Computed values

| formula | space group | system | functional | ionization potential (IP) [eV] |
|---|---|---|---|---|
| PaLiO3 | Cmcm, no. 63 | (010)-oriented surface | r²SCAN | 5.00 |
| ZnAl4P2Se4 | C222 | (010) surface | r²SCAN | 5.36 |